DFT results

Compound & System & Functional & Remark & Indium-115 quadrupolar coupling C_Q [MHz] & η (EFG) \\
\hline
amorphous InGaZnO4 of low density (4.75 g/cm³) & In atom (bonded to 6 O at 2.10 to 2.42 Å), defect-free, quenched sample 1 & DFT-r2SCAN & such values missed their lab check, which had only other elements; a learned potential made the glass & 189 & 0.62 \\